GGA-PBEsol run on Ba-Pd-Zn compound Ba6Pd2Zn, (11-20)-oriented film, about 8 Å thick, orientation given in the ordered crystal's axes, with lanthanum in place of the outermost barium finished: mean distance to the nearest neighbour = 2.849 Å, height between the outermost atoms = 4.643 Å, distance from a replaced site to the nearest atom of the rest of the film = 2.558 Å
r²SCAN run on W-Rh-Zn compound W4Rh5Zn in P4/mmm, (110) surface, 3.9 Å thick film finished: mean distance to the nearest neighbour = 2.557 Å, distance between the film's outermost nuclei = 2.198 Å, shortest distance between two atoms = 2.505 Å
r²SCAN run on Y-Cu-Sn compound Y4CuSn8 in Pmm2, yttrium-site hafnium (site 3 of 4), on 1 of 8 sublattice sites finished: substitution energy = 1.43 eV
HSE run on Mg4NiCu2 in R-3m, Zn substituting for Ni, 1 in 4 finished: density of states within about 0.4 eV of the Fermi level = 0.295 states/eV per atom
GGA-PBEsol run on Sc4Zr in C2/m, Hf substituting for Sc, 1 in 24 finished: density of states within about 0.4 eV of the Fermi level = 1.477 states/eV per atom
r²SCAN run on CsHgTlCl6 in P312, (11-20) surface, 13.7 Å film finished: ionization energy = 7.68 eV
WC run on fischesserite Ag3AuSe2, selenium-site antimony, on 1 of 8 sublattice sites (remark: doubtful: it includes the strain energy of another functional's geometry) finished: substitution energy = 0.73 eV
HSEsol run on Li2MgTiO4 in I-4m2, (100) surface, 4.0 Å film finished: computed band gap = 5.35 eV
GGA-PBEsol run on titanium arsenide (Ti2As), (001)-oriented film, ca. 14 Å thick finished: density of states within about 0.2 eV of the Fermi level = 1.038 states/eV per atom
PET-OMAD-S (machine-learned potential) run on Ta-Al compound Ta2Al3 in Fdd2, (100) surface, 6.8 Å thick film finished: surface energy = 1.90 J/m2
HISS run on stannite Cu2ZnGeSe4 in I-42m, Fe substituting for Cu, 1 in 8 finished: computed widest gap near the Fermi level = 0.819 eV, computed gap between filled and empty levels = 0.819 eV, net spin moment of the cell = 3 μB, largest spin moment on one atom = 2.859 μB; vs expt.: undoped Cu2ZnGeSe4 (tetragonal): band gap 1.63 eV
r2SCAN+SOC run on Mg-La-Au-Zn compound MgLaAu4Zn2 in R-3m, (10-10) surface, 5.1 Å thick film finished: computed band gap = 0.00 eV
GGA-PBEsol run on CdZnSSe in Pm, (010) surface, 6.0 Å film finished: electron affinity = 3.87 eV
HSE run on Nb5Pd4As4, (110) film, about 7 Å thick, with Pt for the outermost Pd finished: density of states within about 0.2 eV of the Fermi level = 0.347 states/eV per atom
HSE run on ZrTi2NiSi4 in Pm, Hf substituting for Zr, 1 in 4 finished: density of states within about 0.4 eV of the Fermi level = 0.385 states/eV per atom
MACE-MPA-0 (machine-learned potential) run on Pt-Ag-Cu compound PtAg2Cu4 in R3m finished: bulk modulus = 126 GPa